HSE06 gives Ce on Ga's site in CuAu-ordered GaAlAs2 (space group P-4m2) (an ordered alloy) a dNN(Ce–As) at q = 0 of 2.79 Å and an off-centre displacement of the Ce atom at charge 0 of 0.15 Å.